compound  space group  case  method  remark  result
PbSnOF2(100) surface  Pmmn, #59  8.0-Å-thick slab  PBE+D3  -  EA 3.19 eV
WPtPd  Imm2  (100) surface, 4.1 Å film  DFT-PBEsol  -  work function 5.00 eV
Al4PAs2Sb  Pm, #6  Te_{Sb} center, 1 out of 4  AM05  doubtful: it includes the strain energy of another functional's geometry  substitutional energy 0.37 eV
α-elemental tin(001) surface  Fd-3m, #227  4.9 Å thick hydrogen-passivated film  PBEsol+D3  -  valence band maximum below the vacuum level 5.42 eV
L12 MnNi3  Pm-3m, #221  Al_{Ni} center, 16.7% Al-doped  DFT-PBEsol  -  DOS within ~0.4 eV of EF 0.646 states/eV per atom; spin polarization around the Fermi energy 3.78 %; total spin magnetic moment of the cell 9.112 μB; maximum local spin moment 3.258 μB
TiGaAl  I41md  neutral Ti vacancy (next to 6 Al, 4 Ga and 2 Ti), 24-atom cell, from the pure elements  DFT-PBEsol  -  defect formation energy 1.94 eV
InAlGa2O6  R3, #146  -  PBE+D3(BJ)  -  calculated energy gap 2.39 eV
Pt2SSe2Te  P3m1, #156  -  PBE+D3(BJ)  -  lattice constant a 3.807 Å; c lattice constant 9.595 Å